First-principles data

We ran PBEsol on r²SCAN+rVV10 geometries on an unsupported (011̄2) slab of corundum-type α-Al₂O₃ (space group R3̄c) containing 8 cation layers (1 substitutional La on Al sites per 97 Å² cell, cation layer 2, no adsorbates, 2×2 in-plane supercell, hkl relative to a 4.8 Å × 4.8 Å × 13.0 Å cell) (remark: not checked against measurements) and found that its solution energy (taking up hexagonal La2O3 and giving off corundum) is 2.880 eV per La and its change on doping in the vacuum-level step (face near the dopants minus far face) is 0.15 eV.
When the band of the O-H stretch of weakly hydrogen-bonded OH bonded to Si (the higher in wavenumber of 2 such; 2 modes per cell) at the reacting site before the step Ru(chd)(CO)3 → Ru(chd)(CO)2* + CO (chd = 1,3-cyclohexadiene) on (101) surface of α-cristobalite SiO₂ with 4.9 Q³ silanols/nm² (cell covering 1.6 square nanometres) is calculated with DFT (PBEsol), the mean length of the stretching bonds is 0.979 Å.
We ran r2SCAN meta-GGA on interstitial H in amorphous In-Hf-Zn oxide (In:Hf:Zn = 3:1:2) (charge -1, with H bonded to In at 1.87 Å, In at 2.07 Å, and 2.44 Å from the nearest O) (remark: a learned potential made the glass; this method's wavenumbers just missed their lab check) and found that its highest harmonic wavenumber of H is 1345 cm-1 and its Bader charge of H is -0.47 e.
We ran r2SCAN meta-GGA on an O atom (bonded to 1 In and 2 Ga; 3.04 Å from the defect) at an O vacancy holding one H (charge +1; as H on metal; the missing O was bonded to 2 In and 1 Ga; nearest metals Ga at 1.9 Å, In at 2.7 Å, Ga at 3.0 Å, Ga at 3.2 Å and In at 3.2 Å) in a-In-Ga-O (cation ratio In:Ga = 1:2) (remark: not checked against measurements; a learned potential made the glass; without the cell's charged background, about 0.2 eV higher per unit of positive charge; with the core hole its sign may differ) and found that its initial-state O 1s binding-energy shift (relative to its element's mean in the defect-free film) is -0.20 eV and its initial-state O 1s binding-energy shift (relative to the same atom without the defect) is -0.04 eV.
We ran RPBE ΔSCF on r²SCAN+rVV10 geometries on a surface Ir atom (bonded to 9 Ir, and to O of the adsorbate; 0.1 Å above the adsorbate-free surface's top heavy atom; one of 5 alike) beside the adsorbed product of the step RuO4 → RuO3* + O* on bare Ir(111) (coverage 0.98 per nm²) (remark: its lab check passed, but had no case like this; the product may have lower forms) and found that its core-level Ir 4f7/2 binding energy (from the Fermi level, calibrated to one measured line) is 60.63 eV and its core-level Ir 4f7/2 binding-energy shift (relative to the substrate's own line) is -0.18 eV.
We ran r²SCAN+rVV10 on the etch step (*NH)2(*O)Si(OH) + H2O(g) → (*NH)(*O)Si(OH)2 + *NH2 (H2O breaking the Si-N back bond, with a neighbouring group of the surface as the proton's relay) on non-crystalline Si₂N₂O with functional groups at areal densities of 1.7 nm⁻² (NH₂), 3.4 nm⁻² (OH) and 3.4 nm⁻² (NH) (central Si with r(Si–O) = 1.62, 1.66 Å and r(Si–N) = 1.70, 1.73 Å before reaction, scissile bond 1.73 Å, A_cell = 1.18 nm²) (remark: its edge-sharing tetrahedra may be unusually reactive; one patch of a glass that a learned potential made; one site of one small amorphous model; the surface is metastable, as it has a lower form) and found that its change in the cell's outward dipole (with the products adsorbed, from the surface before the step) is -0.07 e Å.
We ran PBEsol ΔSCF on r²SCAN+rVV10 geometries on an F atom (bonded to 3 La of the surface) of reacted F2 (split into 2 × F (on La)) on bare hexagonal La2O3(0001) (coverage 0.83 per nm²) (remark: its lab check passed, but had no case like this; other products may be lower; a little less sure, as it converged slowly) and found that its core-level F 1s binding energy (from the vacuum level of the adsorbate-free surface, calibrated to one measured line) is 688.18 eV.
We ran r2SCAN meta-GGA on lanthanum-doped HfO₂ in the polar Pca2_1 phase, La on 6.25% of cation sites with compensating V_O on 1.56% of O sites ((001) thin film under 0% epitaxial strain, equal biaxial, one Hf₃₀La₂O₆₃ SQS supercell, single-domain, Cartesian 1 along the longest lattice vector of the polar cell, 3 along +P with fluorite as the zero of polarization) (remark: not checked against measurements) and found that its piezoelectric constant e33 is -1.35 C/m², its piezoelectric constant e31 is -1.91 C/m², its piezoelectric constant e32 is -1.54 C/m², its piezoelectric constant e15 is -0.40 C/m² and its piezoelectric constant e24 is 0.55 C/m².
We ran r²SCAN+rVV10 on the reaction Si-Si + NH3 → Si-NH2 + H-Si of one molecule with one Si-Si bond in x = 1.75 composition of a-SiOₓ modeled by Si₄₀O₇₀ (one 2.37 Å bond screened for low saddle-point energy, nearest neighbours 2 O plus 2 Si for the attacked Si and 3 O plus 1 Si for the leaving Si, whose remaining bonds lie 103°, 112° and 117° from this one) (remark: barely checked against measurements; the glass is a bond-switching model; other bonds change too; probably about 0.2 eV too low, to judge by coupled cluster on molecules) and found that its transition-state energy (relative to the free gas and the empty glass) is 2.08 eV and its activation barrier (from the molecule's lowest state beside the bond) is 2.54 eV.
We ran r²SCAN ΔSCF on r²SCAN+rVV10 geometries on an O atom (bonded to H and O, and to Hf of the surface) of intact adsorbed H2O2 on hydroxylated (001) face of monoclinic-phase HfO₂ bearing 7.6 bridging OH groups per square nanometer (coverage 0.95 × 10¹⁴ cm⁻²) (remark: not checked against measurements; less sure, as electrons probably drifted into a level that the hole pulls down) and found that its core-level O 1s binding-energy shift (relative to O bonded to H and O in gaseous H2O2) is -0.93 eV and its final-state (screening) part of the O 1s shift (relative to O bonded to H and O in gaseous H2O2) is -2.42 eV.
When P-doped ZnO (P63mc, 2.78% of Zn sites substituted, 1.2×10²¹ cm⁻³) (neutral dopants in periodic images, cell of undoped host at r2SCAN, Cs, no SOC) is calculated with HSE06 on r²SCAN geometries (remark: not checked against measurements; another form is close in energy, and other methods may prefer it), the band velocity relative to the undoped band's (corrected for the array's band folding, at the Fermi surface) is 0.94, the spectral weight kept by the unfolded band (at the Fermi surface) is 89 %, the share of the band on P (at the Fermi surface) is 2.1 % and the share of the band on the replaced atom before doping (at the Fermi surface) is 1.3 %.
When gaseous RuCl2 (name: ruthenium dichloride) is calculated with binary-encounter-Bethe (BEB) theory on G0W0 levels//ωB97X-D3(BJ) (remark: not checked against measurements), the total electron-impact ionization cross section at 100 eV is 12.0 Å², the total electron-impact ionization cross section at 200 eV is 9.45 Å², the total electron-impact ionization cross section at 500 eV is 5.53 Å² and the total electron-impact ionization cross section at 1000 eV is 3.35 Å².
We ran r²SCAN molecular dynamics on the recoil ejection of GaCl from the surface of reconstructed OH-terminated amorphous InGaZnO₄ after substitution of OH by Cl at an areal density of 5.2 nm⁻² (kick along the outward normal to the group GaCl as a whole with ligands that it shared with its neighbours, which has 3 Ga-O and 1 Cl-In bonds to the surface and whose Ga lies 3.27 Å below the highest atom, 1.16 nm² cell at 0 K, one trajectory after a recoil of 15.49 eV) (remark: a learned potential made the glass) and found that its greatest force pulling the GaCl back is 6.44 eV/Å, its rise of the GaCl at the greatest force is 1.04 Å, its angle of its flight from the normal (as the GaCl comes clear) is 44 degrees, its kinetic energy of its lateral motion (as the GaCl comes clear) is 1.71 eV, its kinetic energy of its rotation and vibration (as the GaCl comes clear) is 0.05 eV and its kinetic energy of the slab (as the GaCl comes clear) is 1.94 eV.
When the reaction Rh(EtCp)(cod)* → Rh(cyclo[CH2CH2CHCHCH2CHCHCH])(EtCp)* + H* on Rh(111) precovered with 5.7 CO per nm² (1.57 nm² cell, cod: 1,5-cyclooctadiene) is calculated with harmonic transition-state theory on RPBE//rev-vdW-DF2 (remark: the barrier may be too high, as the path starts above the reactants' lowest state; any barrier to entering the layer is left out; may be too fast, as any rise to the separated fragments isn't counted), the log10 of the reaction probability per collision from the gas (300 °C, if the layer doesn't block it) is -14.5.
When Ga at the coincidence interface of Cu(111) with Si-terminated 3C-SiC(111) (one solute atom per 0.72 nm², matched at 13:9 surface cells, rotated by 13.9°, SiC strained by -1.4% and -1.4%) is calculated with r2SCAN meta-GGA (remark: not checked against measurements; an idealized interface, with no sites tried inside the SiC), the segregation energy from a substitutional site in bulk Cu (negative if bound) (most stable site) is -0.06 eV.
When an orthorhombic (Pca2_1) Hf₀.₅Zr₀.₅O₂(001) ferroelectric capacitor with W(110) electrodes at zero bias (8 cation planes thick, ordered alloy, bcc W strained to fit the film, abrupt single-domain model, polarization counted from cubic fluorite, with 1 O removed for each outermost cation at its top interface, at the bottom electrode) is calculated with LDA on r²SCAN+rVV10 geometries (remark: the same calculation in r2SCAN+rVV10 missed its lab check; includes any change in the interface's bonding), the change in the electron barrier on polarization switching (pointing away from the electrode minus toward it) is -0.63 eV.
We ran r²SCAN+rVV10 on a shorted capacitor of wurtzite Al0.67Sc0.33N (0001) between Ti-ended TiN(111) electrodes (8 cation planes thick, ordered alloy with zigzag chains of the rarer cation, rock-salt TiN strained to fit the film, abrupt single-domain model, polarized from bottom to top, with one added N atom in the layer of cation plane 3 from the bottom, one per 55 Å², neutral cell, planes counted from the interface that the polarization points away from) (remark: not checked against measurements; the electrode is strained by up to 5.6%) and found that its defect-induced band shift relative to the Fermi level in cation plane 1 is 0.09 eV, its defect-induced band shift relative to the Fermi level in cation plane 2 is 0.40 eV, its defect-induced band shift relative to the Fermi level in cation plane 3 is 0.69 eV, its defect-induced band shift relative to the Fermi level in cation plane 4 is 0.46 eV, its defect-induced band shift relative to the Fermi level in cation plane 5 is 0.42 eV and its defect-induced band shift relative to the Fermi level in cation plane 6 is 0.29 eV.
We ran CCSD(T)//ωB97X-D3(BJ) on the HfF₄⁻ + PH₃ channel of dissociative attachment to HfF₄(PH₃) in the gas phase (remark: not checked against measurements) and found that its thermochemical threshold energy at 0 K is 0.00 eV.
When the gas-phase dissociative electron attachment e⁻ + GeCpMe3 → GeCpMe2⁻ + CH3 is calculated with B2GP-PLYP-D3(BJ)//ωB97X-D3(BJ) (remark: not checked against measurements), the thermochemical threshold energy at 0 K is 1.64 eV.
When a Zn atom (bonded to 4 O; 2.47 Å from the defect) at interstitial H (charge +1; as a hydroxyl; nearest metals Zn at 2.4 Å, Zn at 2.5 Å, Zn at 2.5 Å, Zn at 2.6 Å and Zn at 2.8 Å) in a-Ga-Zn-O (cation ratio Ga:Zn = 1:5) is calculated with r2SCAN meta-GGA (remark: such values missed their lab check; a learned potential made the glass; includes a lasting rearrangement of the glass), the quadrupole coupling C_Q of ⁶⁷Zn is 17.8 MHz and the field-gradient asymmetry η is 0.80.
When layered hexagonal (held flat) GaN with P on 4.17% of the anion sites (stress-free, Ga48P2N46 cell) is calculated with DFT-LDA (remark: not checked against measurements), the lattice constant a is 3.298 Å and the lattice constant c is 4.779 Å.
When the band of the antisymmetric Si-C stretch of CH3 bonded to Si (mixed with the rock of CH3 bonded to Si; one mode per cell) at the reacting site after the step S-H* + SiMe3(NMe2) → S-SiMe3* + HNMe2 on (110) face of zinc-blende ZnS covered with one H₂S per outermost zinc atom, with one in three molecules dissociated into SH and H (cell covering 1.2 square nanometres) is calculated with DFT (PBEsol) (remark: the product may have lower forms), the harmonic wavenumber is 690 cm-1.
We ran rev-vdW-DF2 on the reaction 3 HfSi(s) + SiH3CH3(g) → 2 HfSi2(s) + HfC(s) + 3 H2(g) (remark: not checked against measurements) and found that its electronic reaction energy is -0.06 eV, its reaction free energy with each gas at 1 bar (200 °C) is -1.36 eV, its reaction free energy with each gas at 1 bar (300 °C) is -1.55 eV and its reaction free energy with each gas at 1 bar (400 °C) is -1.76 eV.
We ran HSE06 on r²SCAN geometries on an O atom (bonded to 4 In at 2.13 to 2.36 Å) in am-In₂O₃ (no defects, quench #5) (remark: such values missed their lab check; a learned potential made the glass) and found that its quadrupole coupling C_Q of ¹⁷O is 2.14 MHz.